Computed values

crystal; case; theory; remark; lg of the substrate-to-substrate uptake rate ratio, Ru(0001) divided by SiOCH, T = 250 °C; lg of the substrate-to-substrate uptake rate ratio, Ru(0001) divided by SiOCH, T = 350 °C
bare Ru(0001) vs. methylated a-SiO2 as a SiOCH model (2.8 nm⁻² Si-CH3, 1.4 nm⁻² OH); "initial uptake of bis(ethylcyclopentadienyl)ruthenium after the inhibitor thiophene (100 Pa; a layer with a one-molecule gap in each cell wherever it stays), precursor supplied at 10 Pa"; transition-state theory on r2SCAN+rVV10 (no better than guessing on published processes); "this method missed its lab check on sticking probabilities; first steps on ideal surfaces, not a film's selectivity; one patch of a glass that a learned potential made; the slab may have a lower form; this approach missed its lab check on selectivity; uptake on Ru(0001) may be too high; uptake on SiOCH may be too high"; 18.6; 15.3